Calculated properties

DFT-HSE06 gives Ga$_{4}$AlIn$_{3}$P$_{8}$ [No. 6] (remark: doubtful: it includes the strain energy of another functional's geometry) an energy of mixing from GaAlP2 and GaInP2 in the Pm structure of 1.950 meV/atom.